Calculated properties

compound	symmetry	case	lab value	method	result
monoclinic Cd2HgSeTe2	Cm	-	-	r2SCAN	mean Hg-site bond distance (CN = 4) 2.799 Å
rock salt CaO	-	+0.8% biaxial strain in the (111) plane	unstrained CaO (NaCl type, Fm-3m): static permittivity 11.8	N12	static dielectric constant κ 17.0
cubic NbPt3	Pm-3m	on the lattice of NbIr3	-	LDA	density of states within about 0.2 eV of the Fermi energy 1.224 states/eV per atom; Fermi-surface average of vF 2.808 10⁵ m/s
triclinic MgCd5S4Te2	P1	-	-	HSE06	lowest optical phonon frequency at Γ (imaginary shown as negative) 39.45 cm^-1